DFT results

formula	space group	system	theory	remark	result
the aqueous cleavage of the Si-N bond of Si(NH2)3-NHBH2 (a cluster model of SiBN) by OH⁻	-	3 further explicit waters, etchant at 1 mol/L, associative path	ωB97M-V/SMD//B3LYP-D4	this method missed its lab check	electronic energy of the entrance-channel complex relative to the separated-reactant asymptote -38.1 kJ mol⁻¹; electronic energy of TS1 (Si–O bond formation and H transfer) relative to the separated reactants -7.9 kJ mol⁻¹; electronic energy change on forming the intermediate adduct from the isolated reactants -53.0 kJ mol⁻¹; electronic energy of the second transition state (Si–N bond breaking with hydrogen transfer) with respect to the isolated reactants -11.5 kJ mol⁻¹; electronic energy of the product complex relative to the isolated reactants -100.2 kJ mol⁻¹
gaseous WBr3	-	name: tungsten tribromide	B2GP-PLYP-D3(BJ)//ωB97X-D3(BJ)	not checked against measurements; a ground state's spin is unsure	AIE 7.82 eV
wurtzite ZnO	P63mc	interstitial P, with the pure elements as reservoirs	rev-vdW-DF2 with HSE06 band edges	a lower state may be missing; an unsure finite-size correction; the guest may have taken a host atom's site; not checked against measurements	formation energy ΔE<sub>f</sub> with the Fermi level at the center of the bandgap -0.10 eV; preferred defect charge q with the electron chemical potential at mid-gap 5 e
amorphous Si2N2O	-	one He atom, at one cell's lowest site, centred 2.48 Å from the nearest atom of the undisturbed glass, closest contact He to O 2.50 Å	r²SCAN+rVV10	not checked against measurements; a learned potential made the glass	insertion energy (from the gas phase, negative when bound) 0.08 eV; ΔZPE of dissolution 0.04 eV
Cu_6 on clean MgO(100)	-	unreacted with the surface	HSE06+D3(BJ)//r²SCAN+rVV10	the same calculation in r2SCAN+rVV10 missed its lab check; the flat form isn't level	energy of the heaped or upright form less the flat-lying form -0.43 eV
aqueous conversion of [Fe(C6H4O2)(H2O)4] (octahedral, quintet, ligand bound by 2 phenolic O) to [Fe(C6H5O2)(OH)(H2O)2] (trigonal bipyramidal, quintet, ligand bound by 1 phenolic O and 1 phenolic OH, protonated at coordinated phenolic O)	-	balanced by liquid water; ligand, in any protonation state: catecholate	r²SCAN-D4/SMD//B3LYP-D4 with no outer waters	not checked against measurements	Gibbs energy change under standard-state conditions at 25 °C 10.9 kJ mol⁻¹
gaseous MoS	-	name: molybdenum monosulfide	ωB97M-V//ωB97X-D3(BJ)	-	anion relaxation energy (E<sub>relaxed</sub> − E<sub>neutral</sub> geometry) -0.10 eV
InGaZnO<sub>4</sub> in the amorphous state	-	In atom (neighbours O at 2.12, 2.19, 2.20, 2.21 and 2.26 Å; H at 2.06 Å; nearest metal In at 3.22 Å; 2.06 Å from the defect) at interstitial H (charge -1; as H on metal; nearest metals In at 2.1 Å, In at 2.1 Å, Zn at 2.7 Å, Ga at 2.7 Å and In at 2.7 Å)	HSE06 on r²SCAN geometries	such values missed their lab check, which had only other elements; a learned potential made the glass; usually not the lowest form at this charge; the sign means little, as η is near 1	¹¹⁵In nuclear quadrupole coupling constant (C_Q) 146 MHz; asymmetry parameter of the nuclear quadrupole interaction 0.94
TiN(111)/orthorhombic Hf<sub>0.5</sub>Zr<sub>0.5</sub>O<sub>2</sub>/TiN(111) stack with 5.6 additional O atoms per nm²	-	Zr atom (bonded to 6 O at 2.04 to 2.34 Å and 1 F at 2.24 Å; bonded to the added F; 2.9 Å into the orthorhombic Hf0.5Zr0.5O2 from the electrode's outer plane that the polarization points away from) at F on O's site (1.3 Å outside the electrode's outer plane that the polarization points away from) in a stack	PBEsol ΔSCF on r²SCAN geometries	atoms' shifts narrowly missed their lab check; one small model of the interface; the oxide has a head-to-head domain wall; without the defect, a final state screened by an electron from the metal, up to 1 eV under the poorly screened one; a final state screened by an electron from the metal, up to 1 eV under the poorly screened one	Zr 3d core-level shift relative to the same atom in the defect-free structure 0.07 eV; initial-state term of ΔE<sub>B</sub>(Zr 3d) relative to the same atom in the defect-free model 0.20 eV; core-hole screening contribution to the Zr 3d shift with respect to the same atom in the absence of the defect -0.13 eV
an isolated pair of neutral Co and Pt atoms	-	lowest electronic state found, classical scattering by the repulsive part of the potential, by centre-of-mass energy	scalar-relativistic LDA	not checked against measurements	momentum-transfer cross section at 100 eV 4.11 Å²; momentum-transfer cross section at 300 eV 2.72 Å²; momentum-transfer cross section at 1000 eV 1.59 Å²; momentum-transfer cross section at 3000 eV 0.895 Å²
Hf3Cu4Si4	Immm	r2SCAN structure, axes a < b < c	LAK + Boltzmann transport with a constant mean free path	the same calculation in r2SCAN missed its lab check	apparent carrier concentration from the magnitude of the mean Hall coefficient at 295 K 2.57 ×10²² cm⁻³; ratio of Hall mobility to mean free path (in nm) at 295 K 1.38 cm²/Vs
amorphous gallium-zinc oxide (1:1 Ga:Zn)	-	Zn atom (neighbours O at 1.91, 1.91 and 1.93 Å; nearest metal Zn at 2.91 Å; 2.23 Å from the defect) at an O vacancy (charge +1; the missing O was bonded to 2 Ga and 1 Zn; nearest metals Ga at 1.8 Å, Zn at 2.2 Å, Ga at 2.9 Å, Zn at 2.9 Å and Ga at 3.2 Å)	HSE06 on r²SCAN geometries	a learned potential made the glass; this form is never the stable one in HSE06	N<sub>s</sub>↑ − N<sub>s</sub>↓ in the atom's PAW sphere 0.008 electrons; spin-up minus spin-down p occupancy of the atom's PAW sphere 0.013 electrons; d contribution to the atomic spin moment inside the PAW sphere 0.009 electrons
NH<sub>2</sub>/NH<sub>3</sub>-terminated GaN(0001) (3:1 ratio, all surface Ga atoms capped)	-	band of the wag of NH2 bonded to Ga (mixed with the torsion of NH3 bonded to Ga; the 2nd highest in wavenumber of 3 such; 3 modes per cell), cell area 1.0 nm²	rev-vdW-DF2	not checked against measurements; the slab has an unscreened polarization field	absolute IR intensity A per cell (E-field perpendicular to the surface) 6.0 km/mol
HfSiO<sub>4</sub> in the amorphous state	-	reaction Si-O + H2 → Si-H + H-O of one molecule with one Si-O bond, for one 1.59 Å Si–O bond chosen for a low-energy transition state, attacked Si bonded to 4 O, leaving O bonded to 1 Si and 1 Hf with a bond angle of 103°	r²SCAN on r²SCAN+rVV10 geometries	not checked against measurements; a learned potential made the glass; the search is unsure in glasses with a metal	energy of the molecular precursor state relative to the gas-phase molecule plus the empty glass 0.13 eV
isolated system of one neutral ruthenium atom and one neutral indium atom	-	interaction energy as a fraction of the bare internuclear repulsion, lowest state identified	scalar-relativistic r²SCAN	not checked against measurements	interatomic screening function at 0.35 Å separation 0.0954; interatomic screening function at 0.4 Å separation 0.0748; interatomic screening function at 0.45 Å separation 0.0604; interatomic screening function at 0.5 Å separation 0.0497; interatomic screening function at 0.6 Å separation 0.0341; interatomic screening function at 0.7 Å separation 0.0229
rock-salt MgO with 1 Be for Mg in 16 formula units	-	(001) film at -1% biaxial strain, space group Cm, pseudocubic axes a ≤ b	PBEsol on r²SCAN+rVV10 geometries	not checked against measurements	mean Born effective charge Z*<sub>aa</sub> of Mg 1.95 e; ⟨Z*<sub>bb</sub>⟩ of Mg 1.95 e; mean Mg Born charge Z* parallel to the c axis 1.97 e; mean Born effective charge Z*<sub>aa</sub> of Be 2.08 e; ⟨Z*<sub>bb</sub>⟩ of Be 2.08 e; mean Be Born charge Z* parallel to the c axis 2.03 e
amorphous In-Ga oxide (In:Ga = 1:2)	-	O atom (bonded to 2 In and 1 Ga; to 2 In and 2 Ga without the defect; 2.33 Å from the defect) at an O vacancy holding one H (charge +1; as H on metal; the missing O was bonded to 1 In and 2 Ga; nearest metals Ga at 1.9 Å, Ga at 2.0 Å, In at 2.3 Å, In at 3.3 Å and Ga at 3.5 Å)	HSE06 on r²SCAN geometries	such values missed their lab check; a learned potential made the glass	¹⁷O QCC (C_Q) 5.85 MHz
otherwise H-covered Si(001)-2×1	-	band of the Si-Cl stretch of Cl bonded to Si (mixed with the motion of the slab's own bonds; one mode per cell) at the reacting site before the step Cl* + H* → HCl(g) (with both atoms from the first of two neighbouring top atoms that aren't dimerised (SiH-Cl and GeH-H); each site atom also has an outer H), 2.4 nm² cell	rev-vdW-DF2	not checked against measurements	absolute IR intensity A per cell (E-field perpendicular to the surface) 22 km/mol
wurtzite AlN doped with 4.17% Dy on the cation sites	-	unstressed, disorder represented by a single Al<sub>46</sub>Dy<sub>2</sub>N<sub>48</sub> quasirandom cell	r2SCAN	-	longitudinal acoustic velocity along c (open circuit) 10.29 km s⁻¹
reaction TiI4* + AlCl2* → AlCl2I* + TiI3* on the Al-terminated Al3Ti(110) surface	-	-	harmonic transition-state theory on r²SCAN+rVV10//rev-vdW-DF2	the same calculation in rev-vdW-DF2 missed its lab check on barriers; may include the slab's own magnetism	log10 of the forward rate constant in s⁻¹ at 200 °C, per site at unit coverages 9.7; log10 of the forward rate constant in s⁻¹ at 300 °C, per site at unit coverages 10.2; log10 of the forward rate constant in s⁻¹ at 400 °C, per site at unit coverages 10.5; log10 k<sub>b</sub> (s⁻¹ per site, unit coverages) at 300 °C 9.1
a-In–Ga–Zn–O with cation ratio In:Ga:Zn = 1:3:2	-	O atom (bonded to 1 In and 2 Ga at 1.82 to 2.15 Å), quenched, defect-free, sample ID 7	r2SCAN	such values missed their lab check; a learned potential made the glass	¹⁷O QCC (C_Q) 5.65 MHz; asymmetry parameter of the nuclear quadrupole interaction 0.32
clean silver (111) surface	-	ordered monolayer of the thiol C8H18S (R-SH → RS* + ½ H2, R = octyl)	r²SCAN+rVV10 on rev-vdW-DF2 geometries	not checked against measurements; without the metal adatoms that real thiolates bind; a small difference, which magnifies errors	reaction energy per additional molecule as coverage goes from 3.97 to 4.63 nm⁻² (negative if favourable) -1.4 eV; reaction energy per additional molecule as coverage goes from 4.63 to 5.56 nm⁻² (negative if favourable) -1.2 eV
aqueous cleavage of the Ga-O bond of Ga(OH)2(H2O)-OZn(OH)(H2O)2 (a cluster model of an oxide of In, Ga, Zn or Sn, such as IGZO or ITO) by acid hydrolysis with H3O⁺	-	hydrolysis in 1 M etchant with 3 extra explicit solvent waters	ωB97M-V/C-PCM//B3LYP-D4	this method missed its lab check; includes the metal's uptake of water; the metal may hold too few waters; forms with a further bridge, which can be much lower, were left out	reactant-complex free energy at 25 °C, referenced to the free reactants -62.9 kJ mol⁻¹; ΔG‡ (Ga–O cleavage, 25 °C, vs. separated reactants) 13.2 kJ mol⁻¹; ΔG of the product complex vs. separated reactants (25 °C) -32.5 kJ mol⁻¹
gaseous Ta(NtBu)F	-	name: (tert-butylimido)fluorotantalum	ωB97M-V//ωB97X-D3(BJ)	spin-contaminated	change in cation energy upon geometry optimization from the neutral structure -0.16 eV; anion relaxation energy (E<sub>relaxed</sub> − E<sub>neutral</sub> geometry) -0.31 eV
CCCCC_ads on rhodium (211)	-	-	optB88-vdW//rev-vdW-DF2	the same calculation in rev-vdW-DF2 missed its lab check	reaction energy of formation from gaseous CH<sub>4</sub> and gaseous H<sub>2</sub> 7.79 eV
Y<sub>3</sub>Al<sub>5</sub>O<sub>12</sub> garnet	-	La<sub>Al</sub> center, at the 16a Wyckoff position with 6 O nearest neighbours, average distance 1.92 Å	r²SCAN with HSE06 band edges + a polaron self-interaction correction	such peaks were too low in GaN	peak photon energy emitted if electron capture by the +1 charge state is radiative 3.86 eV
polar orthorhombic (Pca21) Hf0.5Zr0.5O2 with Ge on 6.25% of the cation sites	-	(001) film at -3% biaxial strain, one quasi-random Hf15Zr15Ge2O64 cell, single domain, axis 1 the long one and 3 along the polarization as counted from fluorite	PBEsol	not checked against measurements; functionals disagree widely	e<sub>33</sub> -0.47 C m⁻²
organosilicate glass (SiCOH) with 25% of its bridges as Si-CH<sub>2</sub>-Si (Si<sub>32</sub>C<sub>16</sub>O<sub>48</sub>H<sub>32</sub> model)	-	reaction Si-O + NH3 → Si-NH2 + H-O of one molecule with one Si-O bond, avg. over 3 typical bond sites	rev-vdW-DF2 on r²SCAN+rVV10 geometries	the same calculation in r2SCAN+rVV10 missed its lab check on reaction energies; the glass is a bond-switching model	ΔE<sub>rxn</sub> (vs. free molecule + empty glass, negative = favourable) 1.22 eV
Ta(NH)F(a) + H(a) → Ta(NH)(a) + HF(a) on an ε-TaN(10-11) slab terminated by N atoms	-	-	harmonic transition-state theory on r²SCAN+rVV10//rev-vdW-DF2	the same calculation in rev-vdW-DF2 missed its lab check on barriers; a reactant or product has no intact minimum	log10 of the forward rate constant in s⁻¹ at 200 °C, per site at unit coverages -28.8; log10 of the forward rate constant in s⁻¹ at 300 °C, per site at unit coverages -21.3; log10 of the forward rate constant in s⁻¹ at 400 °C, per site at unit coverages -16.0
SiGe (F-43m) with P replacing 0.926% of the Ge atoms (2.2×10²⁰ cm⁻³)	-	ordered alloy supercell, periodic charge-neutral doping, pristine r2SCAN lattice constants, SOC not included	TASK on r²SCAN geometries	the same calculation in HSE06 missed its lab check	calculated band-gap change ΔE<sub>g</sub> for jellium electron doping of the pure host to the same carrier concentration -0.008 eV; conductivity effective mass of the undoped host with an equal electron concentration in jellium 0.306 m_0; unscreened plasma energy E<sub>p</sub> of the undoped host with an equal conduction-electron density on a uniform positive background 0.989 eV
amorphous indium-gallium oxide (3:1 In:Ga)	-	In atom (bonded to 6 O at 2.12 to 2.61 Å), quenched, defect-free, sample ID 3	HSE06 on r²SCAN geometries	such values missed their lab check, which had only other elements; a learned potential made the glass	¹¹⁵In nuclear quadrupole coupling constant (C_Q) 127 MHz
the transition state of the gas-phase reaction CH3CH2OH + cyclo[OSiH2OSiH2OSiH2OSiH2] → CH3CH2OSiH2OSiH2OSiH2OSiH2OH	-	singlet path; second reactant: a molecular model of a siloxane ring of four Si; surface modeled: silica	ωB97X-D3(BJ)	-	imaginary frequency magnitude 786 cm^-1; Hirshfeld partial charge summed over the first reactant's atoms 0.23 e